Calculated properties

Compound  Case  Method  Remark  Result
amorphous InGaZnO₄ generated with a cooling rate of 270 K/ps  O atom (bonded to 1 In, 1 Ga and 2 Zn at 1.91 to 2.18 Å), quenched structure 7, no defects  LAK on r2SCAN geometries  such values missed their lab check; a learned potential made the glass  quadrupole coupling C_Q of ¹⁷O 1.95 MHz
layer of Br adatoms on the (110) surface of Mo  surface cell area 1.12 nm²  rev-vdW-DF2  -  mean formation energy per adsorbate (8.0 per nm², against Br2(g)) -2.50 eV; mean formation energy per adsorbate (8.9 per nm², against Br2(g)) -2.35 eV; mean formation energy per adsorbate (10.7 per nm², against Br2(g)) -2.03 eV
one additional H atom incorporated in an amorphous Ta₄N₅ matrix  in one cell, at the most stable site, with nearby atoms Ta 1.89, Ta 1.89, Ta 2.02, N 2.12 Å away, without zero-point energy  PBEsol on rescaled r2SCAN geometries  not checked against measurements; a learned potential made the glass  solution energy at the most stable site (per atom, from H2 gas) -0.60 eV
cyclo[CH2CH2CH2CH2CHCH] adsorbed on Si-terminated C49-TiSi2(021) (axes a < c < b)  -  detailed balance with unit sticking on rev-vdW-DF2  this method missed its lab check on binding energies  log10 of the desorption rate constant in s⁻¹ (200 °C) 5.9; log10 of the desorption rate constant in s⁻¹ (300 °C) 8.0; log10 of the desorption rate constant in s⁻¹ (400 °C) 9.4
Ti-substituted ZrO₂ with the tetragonal P42/nmc structure and an Ti cation fraction of 18.8%  no applied stress, one SQS realization with cell contents Zr₂₆Ti₆O₆₄  HSE  the same calculation in r2SCAN+rVV10 missed its lab check; the tetragonal cell is distorted, and is tetragonal only on average  mean static permittivity (at fixed strain) 31.7; lowest principal static permittivity (at fixed strain) 19.3; middle principal static permittivity (at fixed strain) 36.2; highest principal static permittivity (at fixed strain) 39.5
H-capped silicon (100)-(2×1) surface, one H on each atom of the dimers  reaction Si-H* + HfCp(OMe)3 → Si-Hf(C5H5)(OMe)2* + MeOH (HfCp(OMe)3 = (cyclopentadienyl)trimethoxohafnium), 1.18 nm² supercell  HSE06-D3(BJ)//r2SCAN+rVV10  not checked against measurements  reaction energy (from the separated reactants to the adsorbed products) -0.04 eV; reaction energy (from the separated reactants to the separated products) 0.23 eV; desorption energy of the gaseous product 0.27 eV
bare Si0.5Ge0.5(100), with buckled dimers (p(2×2))  etch step Br2(g) → Br (on 1 Ge) + Br (on 1 Si) (Br2 breaking its Br-Br bond), 1.22 nm² surface cell  RPBE//r2SCAN+rVV10  not checked against measurements; one random arrangement of the alloy  reaction energy (from the separated reactants to the product) -3.41 eV
the gas-phase abstraction BBr3 + SiCl3 → BBr2 + SiBrCl3  -  transition-state theory with Eckart tunneling on ωB97M-V//ωB97X-D3(BJ)  -  log10 of the reaction probability per collision (100 °C, high-pressure limit) -12.4; log10 of the reaction probability per collision (200 °C, high-pressure limit) -11.0; log10 of the reaction probability per collision (300 °C, high-pressure limit) -10.1; log10 of the reaction probability per collision (400 °C, high-pressure limit) -9.4